Calculated properties

Cs4Cu3F10 (space group C2/m) | r²SCAN+U+rVV10 | net magnetic moment μ 0.00 μB per atom
Y7ScV8O32 (space group I-4) | r²SCANh | net magnetic moment μ 0.00 μB per atom